At the PBEsol level, Hf3Te2 [I4/mmm] (r2SCAN structure) (remark: without dispersion, so weakly bound layers or chains may lie too far apart) shows a (ρ₀λ)_a, constant mean free path of 18.9 ×10⁻¹⁶ Ω m², a ρ₀λ product along c (constant mean free path approximation) of 220 ×10⁻¹⁶ Ω m² and a ρλ product (constant mean free path, from the direction-averaged conductivity) of 27.2 ×10⁻¹⁶ Ω m².
At the r2SCAN level, Nb3Si2 [P4/mbm] (r2SCAN structure) shows a (ρ₀λ)_a, constant mean free path of 11.1 ×10⁻¹⁶ Ω m², a ρ₀λ product along c (constant mean free path approximation) of 18.8 ×10⁻¹⁶ Ω m² and a ρλ product (constant mean free path, from the direction-averaged conductivity) of 12.8 ×10⁻¹⁶ Ω m².
According to HSE06, YOsB2 [Pnma] (r2SCAN structure, axes b < a < c) has a (ρ₀λ)_a, constant mean free path of 36.5 ×10⁻¹⁶ Ω m², a ρλ along the b axis at constant λ of 46.4 ×10⁻¹⁶ Ω m², a ρ₀λ product along c (constant mean free path approximation) of 52.6 ×10⁻¹⁶ Ω m² and a ρλ product (constant mean free path, from the direction-averaged conductivity) of 44.2 ×10⁻¹⁶ Ω m².
At the PBEsol level, Lu3Cu4Si4 [Immm] (r2SCAN structure, axes a < b < c) shows a (ρ₀λ)_a, constant mean free path of 19.3 ×10⁻¹⁶ Ω m², a ρλ along the b axis at constant λ of 27.8 ×10⁻¹⁶ Ω m², a ρ₀λ product along c (constant mean free path approximation) of 44.5 ×10⁻¹⁶ Ω m² and a ρλ product (constant mean free path, from the direction-averaged conductivity) of 27.2 ×10⁻¹⁶ Ω m².
At the LAK level, NaTl-type LiZn (r2SCAN structure) shows a ρ₀λ product (constant mean free path approximation) of 8.41 ×10⁻¹⁶ Ω m².
At the PBEsol level, 1T-Ta2CS2 (r2SCAN structure) (remark: without dispersion, so weakly bound layers or chains may lie too far apart) shows a (ρ₀λ)_a, constant mean free path of 14.1 ×10⁻¹⁶ Ω m², a ρ₀λ product along c (constant mean free path approximation) of 386 ×10⁻¹⁶ Ω m² and a ρλ product (constant mean free path, from the direction-averaged conductivity) of 20.8 ×10⁻¹⁶ Ω m².
At the LAK level, IrCuAl2 [Cmme] (r2SCAN structure, axes a < c < b) shows a (ρ₀λ)_a, constant mean free path of 59.7 ×10⁻¹⁶ Ω m², a ρλ along the b axis at constant λ of 76.5 ×10⁻¹⁶ Ω m², a ρ₀λ product along c (constant mean free path approximation) of 140 ×10⁻¹⁶ Ω m² and a ρλ product (constant mean free path, from the direction-averaged conductivity) of 81.2 ×10⁻¹⁶ Ω m².
According to HSE06, TaGe2 [P6222] (r2SCAN structure) has a (ρ₀λ)_a, constant mean free path of 16.3 ×10⁻¹⁶ Ω m², a ρ₀λ product along c (constant mean free path approximation) of 20.0 ×10⁻¹⁶ Ω m² and a ρλ product (constant mean free path, from the direction-averaged conductivity) of 17.4 ×10⁻¹⁶ Ω m².
At the RPBE level, LaRh3Si2 [P6/mmm] (remark: not checked against measurements; the lattice has imaginary phonons at 295 K in one or more functionals) shows a (ρ₀λ)_a, constant mean free path of 42.4 ×10⁻¹⁶ Ω m², a ρ₀λ product along c (constant mean free path approximation) of 8.29 ×10⁻¹⁶ Ω m² and a directionally averaged resistivity–mean free path product, constant-λ approximation of 17.9 ×10⁻¹⁶ Ω m².
At the PBEsol level, La3Ni4Ga2 [C2/m] (r2SCAN structure, axes b < c < a) shows a ρλ product (constant mean free path, from the direction-averaged conductivity) of 17.5 ×10⁻¹⁶ Ω m².
At the r²SCAN + SOC level, YNiGe3 [Cmmm] (r2SCAN structure, axes a < c < b) shows a (ρ₀λ)_a, constant mean free path of 15.5 ×10⁻¹⁶ Ω m², a ρλ along the b axis at constant λ of 55.8 ×10⁻¹⁶ Ω m², a ρ₀λ product along c (constant mean free path approximation) of 17.1 ×10⁻¹⁶ Ω m² and a ρλ product (constant mean free path, from the direction-averaged conductivity) of 21.3 ×10⁻¹⁶ Ω m².
According to LAK, HfMoSi [Pnma] (r2SCAN structure, axes b < a < c) has a (ρ₀λ)_a, constant mean free path of 21.5 ×10⁻¹⁶ Ω m², a ρλ along the b axis at constant λ of 26.1 ×10⁻¹⁶ Ω m², a ρ₀λ product along c (constant mean free path approximation) of 22.6 ×10⁻¹⁶ Ω m² and a ρλ product (constant mean free path, from the direction-averaged conductivity) of 23.2 ×10⁻¹⁶ Ω m².
At the RPBE level, Li2PdGa [F-43m] (remark: not checked against measurements) shows a ρ₀λ product (constant mean free path approximation) of 8.66 ×10⁻¹⁶ Ω m².
At the PBEsol level, SrNiSi3 [I4mm] (r2SCAN structure) shows a (ρ₀λ)_a, constant mean free path of 12.7 ×10⁻¹⁶ Ω m², a ρ₀λ product along c (constant mean free path approximation) of 22.5 ×10⁻¹⁶ Ω m² and a ρλ product (constant mean free path, from the direction-averaged conductivity) of 14.9 ×10⁻¹⁶ Ω m².
At the PBEsol level, LuRh3C [Pm-3m] (r2SCAN structure) shows a ρ₀λ product (constant mean free path approximation) of 105 ×10⁻¹⁶ Ω m².
At the LAK level, K2Ni12As7 [P-6] (r2SCAN structure) shows a (ρ₀λ)_a, constant mean free path of 42.0 ×10⁻¹⁶ Ω m², a ρ₀λ product along c (constant mean free path approximation) of 10.3 ×10⁻¹⁶ Ω m² and a ρλ product (constant mean free path, from the direction-averaged conductivity) of 20.8 ×10⁻¹⁶ Ω m².